First-principles data

Ge(100)-(2×1) with one SH–H pair on every dimer, SH all on the same side of the row, recoil ejection of GeH from the surface, GeH recoiling as a unit along the outward normal, bound to the surface by 3 Ge–Ge bonds, its Ge initially 2.34 Å below the uppermost atom, 1.28 nm² supercell at 0 K by DFT-r2SCAN (remark: Bader's method divides the host's own bonds unreliably) → net Bader charge of the kicked germanium atom prior to recoil 0.30 e, mean Bader charge ⟨q_Ge⟩ of its bonding partners before the recoil 0.11 e